Mg₃Ag₂Al₇ in R3̄m by r2SCAN meta-GGA → electrons per atom (filled shells, Ag 4d) 9.7, band centre from the Fermi level (filled shells, Ag 4d) -6.11 eV, electrons per atom (filled shells, Al 3p) 2.6, band centre from the Fermi level (filled shells, Al 3p) -3.85 eV
La₂Pd₃PtAl₄ in P4̄m2 by r2SCAN meta-GGA (remark: elastically unstable) → density 7.60 g/cm³
β-LiFePO₄ by r2SCAN+U → hole mass (along a) 4.8 m_e, hole mass (along c) 10 m_e
Sn₅O(PO₄)₆ in R3̄ by r2SCAN meta-GGA → electrons per atom (filled shells, O 2p) 5.0, band centre from the valence band top (filled shells, O 2p) -2.57 eV
Mg₂TaNbN₄ in P2/m by HSE06 hybrid DFT → calculated band gap with spin-orbit coupling 0.00 eV
ordered Sr₀.₂₅Ca₀.₇₅Zn₂ in R3m by r2SCAN meta-GGA → colour CIELAB (L*) 88, colour CIELAB (a*) 6, colour CIELAB (b*) 1, colour CIELAB (C*) 6
FePaTcO₆ in P3̄1c by r2SCAN+U shifted to the HSE06 gap → calculated onset above band gap 0.07 eV, onset of direct absorption at 10 per μm 2.56 eV, direct absorption at 589 nm 0.00 per μm, efficiency of an ideal solar cell 0.5 μm thick by direct absorption 13.5 %
YSnS in P4/nmm by r2SCAN meta-GGA → reflectance (450 nm) 34 %, reflectance (550 nm) 38 %, reflectance (633 nm) 54 %, reflectance (650 nm) 54 %
ErCuW2O8 in P2/c by r2SCAN meta-GGA (remark: 4f levels left out) → energy above hull 13 meV/atom, density 8.38 g/cm³, formation energy with spin-orbit coupling -2.458 eV/atom
Ac₃Pa₂N₅S₂ in I4/mmm by r2SCAN meta-GGA → electrons per atom (filled shells, Ac 6d) 1.2, band centre from the valence band top (filled shells, Ac 6d) -3.07 eV, electrons per atom (filled shells, Ac 5f) 0.3, band centre from the valence band top (filled shells, Ac 5f) -2.63 eV, electrons per atom (filled shells, Pa 6d) 1.9, band centre from the valence band top (filled shells, Pa 6d) -3.50 eV
C₅H₄BrNO₃ in Pna2₁ by HSE06 hybrid DFT → calculated band gap 3.30 eV
perovskite BiInO₃ in Pna2₁ by r2SCAN meta-GGA → hole mass (along c) 2.3 m_e, hole mass (along b) 3.7 m_e, hole mass (along a) 4.1 m_e
RbAs₄F₁₃ in I4̄ by r2SCAN meta-GGA → quadrupole coupling size (As) 203 MHz, highest NQR line (As) 101 MHz
RbTaMoO₆ in Imma by r2SCAN meta-GGA → elastic constant (C11) 260 GPa, elastic constant (C12) 46.4 GPa, elastic constant (C13) 75.5 GPa, elastic constant (C22) 240 GPa, elastic constant (C23) 68.6 GPa, elastic constant (C33) 216 GPa
PbAuO₂ in P1̄ by r2SCAN meta-GGA → electron density of states mass 0.93 m_e, effective density of conduction states at 300 K 2.3e+19 per cm³, distance to the next conduction band 2.49 eV, hole mass 0.79 m_e, hole density of states mass 0.96 m_e, effective density of valence states at 300 K 2.3e+19 per cm³
La2NiIr4P3 in P-4m2, 193Ir Mössbauer spectrum by r2SCAN meta-GGA → mean isomer shift against Ir metal -0.08 mm/s
Ti4NbGe3 in I4/mcm by r2SCAN meta-GGA → elastic constant (C11) 304 GPa, elastic constant (C12) 97.5 GPa, elastic constant (C13) 77.0 GPa, elastic constant (C33) 232 GPa, elastic constant (C44) 46.0 GPa, elastic constant (C66) 111 GPa
Ruddlesden–Popper SrLa₂Fe₂O₇ in I4/mmm by HSE06 hybrid DFT → calculated least direct gap 3.85 eV
ZnGaBi in F4̄3m by r2SCAN meta-GGA → colour CIELAB (L*) 92, colour CIELAB (a*) -1, colour CIELAB (b*) 1, colour CIELAB (C*) 1
BaAl₂Ge₂ in I4/mmm by r2SCAN meta-GGA → plasma frequency 2.04 eV, rms Fermi velocity 4.41 ×10⁵ m/s, resistivity times mean free path 59.1 ×10⁻¹⁶ Ω m², lowest plasma frequency 1.87 eV, highest plasma frequency 2.12 eV, resistivity times mean free path along best axis 57.9 ×10⁻¹⁶ Ω m²
PbS in Pnma by HSE06 hybrid DFT → calculated band gap 1.69 eV [expt.: PbS (phase not stated): band gap = 0.4 eV (195 K)]
MgMnPt₆ in P4/mmm by r2SCAN meta-GGA → reflectance (450 nm) 70 %, reflectance (550 nm) 58 %, reflectance (633 nm) 61 %, reflectance (650 nm) 62 %
HgSb2I6 in P-31m by r2SCAN+rVV10 → calculated band gap 0.96 eV
HfTiMn2 in P4/mmm by r2SCAN meta-GGA → states at Fermi level with spin-orbit coupling 1.14 per eV per atom, cohesive energy with spin-orbit coupling 4.35 eV/atom
GaAl in P-1 by r2SCAN meta-GGA → shear modulus 14.3 GPa, Young's modulus 40.4 GPa, Poisson ratio 0.41, density 4.84 g/cm³, hydrostatic bulk modulus 73.5 GPa, universal anisotropy index 0.47
Hg₂Cd in I4/mmm by r2SCAN meta-GGA → elastic constant (C11) 38.9 GPa, elastic constant (C12) 31.9 GPa, elastic constant (C13) 31.7 GPa, elastic constant (C33) 127 GPa, elastic constant (C44) 6.6 GPa, elastic constant (C66) 9.2 GPa
AgSc₂InTe₄ in Cmcm by r2SCAN+rVV10 → absorption of a small sphere in water (400 to 700 nm) 10 μm²/μm³, absorption of a small sphere in water (700 to 1350 nm) 1.8 μm²/μm³
Ti₂CuAl₃ in R3̄m by r2SCAN meta-GGA → formation energy -0.44 eV/atom
Cs₅NiAs₂ in Cmcm by r2SCAN+rVV10 → magnetic moment 0.00 μB/atom
Rb₂PbNb₂O₇ in Imm2 by r2SCAN meta-GGA → field gradient Vzz (Rb) 1.47 ×10²¹ V/m², field gradient's asymmetry (Rb) 0.79, quadrupole coupling size (Rb) 4.76 MHz, highest NQR line (Rb) 2.61 MHz, field gradient Vzz (Pb) 12.3 ×10²¹ V/m², field gradient's asymmetry (Pb) 0.62
V in P6₃/mmc by r2SCAN meta-GGA → states at the Fermi level 0.60 per eV per atom
KNa₂Cl₃ in P3̄m1 by r2SCAN meta-GGA → distance to the next valence band 0.00 eV